First-principles data

Formula & Symmetry & System & Method & Volume [A^3/atom] \\
\hline
trigonal GeSi3O8 & No. 150 & under biaxial strain of +2% in the (0001) plane & PBEsol & 16.9 \\